First-principles data

Calculations on gaseous InMe(OH)2 (name: dihydroxo(methyl)indium) with r2SCAN-D4//ωB97X-D3(BJ) (remark: not checked against measurements) yield an ionization energy (adiabatic) of 9.17 eV, an EA_adiab of 0.88 eV and a negative-ion vertical detachment energy of 1.70 eV.

With B2GP-PLYP-D3(BJ)//ωB97X-D3(BJ), we obtain for gaseous FeCp(CO) (name: carbonyl(cyclopentadienyl)iron) (remark: this method's mean absolute error is over its lab check's limit; spin-contaminated; a ground state's spin is unsure) an ionization energy (adiabatic) of 6.85 eV.

Calculations on gaseous GeO2 (name: germanium dioxide) with PBE0-D3(BJ)//ωB97X-D3(BJ) (remark: not checked against measurements) yield an ionization energy (adiabatic) of 11.76 eV, a vertical EA of 1.18 eV, an EA_adiab of 2.12 eV and a negative-ion vertical detachment energy of 3.07 eV.

Calculations on gaseous CH3OCFCF2CF3 with ωB97M-V//ωB97X-D3(BJ) (remark: not checked against measurements) yield an ionization energy (adiabatic) of 7.37 eV.

Calculations on gaseous GeOF2 (name: difluorooxogermanium) with B2GP-PLYP-D3(BJ)//ωB97X-D3(BJ) (remark: not checked against measurements) yield an ionization energy (adiabatic) of 11.53 eV, a vertical EA of 1.07 eV and an EA_adiab of 2.41 eV.

Calculations on gaseous InCl(OEt) (name: chloro(ethoxo)indium) with r2SCAN-D4//ωB97X-D3(BJ) (remark: not checked against measurements; the ion is at best metastable) yield an ionization energy (adiabatic) of 7.63 eV.

Calculations on gaseous CH2FCF2 (name: 1,1,2-trifluoroethyl radical) with PBE0-D3(BJ)//ωB97X-D3(BJ) yield an ionization energy (adiabatic) of 8.33 eV.

With PBE0-D3(BJ)//ωB97X-D3(BJ), we obtain for gaseous Al(NEt2) (name: (diethylamido)aluminium) (remark: not checked against measurements) an ionization energy (adiabatic) of 7.47 eV.

With CCSD(T)//ωB97X-D3(BJ), we obtain for gaseous MoO2 (name: molybdenum dioxide) an ionization energy (adiabatic) of 8.46 eV.

With ωB97M-V//ωB97X-D3(BJ), we obtain for gaseous Ir(SiH3)(CO) (name: carbonyl(silyl)iridium) (remark: not checked against measurements; unsure, as CCSD(T) disagrees) an adiabatic ionization energy (rearranged cation) of 7.35 eV.

Calculations on gaseous Mo(CO)5(N2) (name: pentacarbonyl(dinitrogen)molybdenum) with PBE0-D3(BJ)//ωB97X-D3(BJ) (remark: not checked against measurements) yield an ionization energy (adiabatic) of 8.23 eV, a vertical EA of 0.57 eV, an adiabatic electron affinity (AEA) with the anion as a loose complex of fragments of 1.18 eV and an anion VDE (anion is a weakly bound complex of fragments) of 2.25 eV.

Calculations on gaseous Zr(CH2Ph)Cl2 (name: (benzyl)dichlorozirconium) with ωB97M-V//ωB97X-D3(BJ) (remark: not checked against measurements) yield an adiabatic ionization energy (rearranged cation) of 5.86 eV.

Calculations on gaseous IrO2Cl2 (name: dichlorodioxoiridium) with ωB97M-V//ωB97X-D3(BJ) (remark: not checked against measurements; unsure, as CCSD(T) disagrees) yield an ionization energy (adiabatic) of 10.07 eV and an EA_adiab of 4.29 eV.

With ωB97M-V//ωB97X-D3(BJ), we obtain for gaseous CF2BrCF2 (remark: not checked against measurements) an ionization energy (adiabatic) of 8.69 eV.

With r2SCAN-D4//ωB97X-D3(BJ), we obtain for gaseous nPrCHO (name: butanal) an ionization energy (adiabatic) of 9.32 eV.

Calculations on gaseous TiI (name: titanium monoiodide) with CCSD(T)//ωB97X-D3(BJ) (remark: not checked against measurements) yield an ionization energy (adiabatic) of 6.75 eV and an EA_adiab of 1.45 eV.